DFT results

With SevenNet-0+D3(BJ) (machine-learned potential), we obtain for GaAl2B3N6 (#8) (uniaxial strain ε = +3% along [100]) a strain-induced change in total energy of 7.618 meV/atom and a σ (uniaxial, tension positive) of 9.324 GPa.

With r2SCAN, we obtain for Sn4SiGe3 (#156) (-1.5% (0001) biaxial strain) a strain-induced change in total energy of 5.724 meV/atom and a mean biaxial stress (tension positive) of -2.199 GPa.

Calculations on cubic rubidium manganese fluoride (+1.6% (001) biaxial strain) with CHGNet 0.3.0+D3(BJ) (machine-learned potential) yield a strain-induced change in total energy of 3.043 meV/atom and a mean biaxial stress (tension positive) of 1.860 GPa.

Calculations on SnSi4Ge5 (#119) (-3.6% (001) biaxial strain) with r2SCAN yield a strain-induced change in total energy of 29.13 meV/atom and a mean biaxial stress (tension positive) of -6.032 GPa.

With PBE+D3(BJ), we obtain for W3MoS8 (#25) (-2.4% (010) biaxial strain) a strain-induced change in total energy of 20.20 meV/atom and a mean biaxial stress (tension positive) of -7.845 GPa.

Calculations on stannite-type CZTSe (-0.75% (100) biaxial strain) with PET-OMat-S+D3(BJ) (machine-learned potential) yield a strain-induced change in total energy of 0.520 meV/atom and a mean biaxial stress (tension positive) of -0.482 GPa.

Calculations on Ga2PAs (#6) (ε_biax = +2.4% in the (010) plane, all other strains zero) with PBE yield a strain-induced change in total energy of 13.20 meV/atom and a mean biaxial stress (tension positive) of 3.713 GPa.

With PET-OMAD-S (machine-learned potential), we obtain for Li4NCl (#166) (-1% (0001) biaxial strain) a strain-induced change in total energy of 0.875 meV/atom and a mean biaxial stress (tension positive) of -1.157 GPa.

With GFN1-xTB (tight binding), we obtain for Ge7Si3 (#160) (+1.5% (0001) biaxial strain) a strain-induced change in total energy of 4.783 meV/atom and a mean biaxial stress (tension positive) of 2.091 GPa.

With PET-OMat-S (machine-learned potential), we obtain for Ga8P5As3 (#6) (+0.5% (100) biaxial strain) a strain-induced change in total energy of 0.539 meV/atom and a mean biaxial stress (tension positive) of 0.761 GPa.

Calculations on PbTiO3 (lead titanate) (#38) (-1% (001) biaxial strain) with PBE yield a strain-induced change in total energy of 2.408 meV/atom and a mean biaxial stress (tension positive) of -3.008 GPa.

Calculations on Pb7SeTe6 (#12) (-0.8% (001) biaxial strain) with GFN1-xTB (tight binding) yield a strain-induced change in total energy of 1.367 meV/atom and a mean biaxial stress (tension positive) of -0.917 GPa.

Calculations on Pb9TiO11 (P4) (-2.25% biaxial strain in the (001) plane) with PET-OMat-S+D3(BJ) (machine-learned potential) yield a strain-induced change in total energy of 5.632 meV/atom and a mean biaxial stress (tension positive) of -2.270 GPa.

Calculations on Hf3S4Se2 (#164) (+1% (0001) biaxial strain) with PBE+D3(BJ) yield a strain-induced change in total energy of 2.032 meV/atom and a mean biaxial stress (tension positive) of 1.530 GPa.

With CHGNet 0.3.0 (machine-learned potential), we obtain for rhombohedral KNbO3 (R3m) (+2% uniaxial strain along [11-20]) a strain-induced change in total energy of 0.029 meV/atom and a σ (uniaxial, tension positive) of 1.137 GPa.

Calculations on In7Te10 (#155) (+2.4% (11-20) biaxial strain) with PET-MAD-S 1.6 (machine-learned potential) yield a strain-induced change in total energy of 4.691 meV/atom and a mean biaxial stress (tension positive) of 0.792 GPa.